Calculations on rhombohedral InGa3N4 (R3m) with DFT (PBE) yield an electron effective mass m* of 0.08 m_0.
Calculations on fluorite-type platinum dialuminide (Fm-3m) with DFT (PBEsol) yield an elastic stiffness constant C44 of 46.21 GPa.